Computed values

## ZrBiSe in Immm, orthorhombic
LDA (VWN) results
density of states within about 0.2 eV of the Fermi level: 0.247 states/eV per atom

## Ba2TiSnO6 in Fm-3m, cubic, pressure: 1.5 GPa
HSE06 results
volume: 13 Å³ per atom

## Li3Cr2MoO6 in C2/m
r2SCAN results
remark: doubtful
highest zone-centre vibration of the computed cell: 592.3 cm⁻¹
largest spin moment on one atom: 2.458 μB

## Cu2SnS2Se in Cmc21
r²SCAN+rVV10 results
calculated band gap: 0.0 eV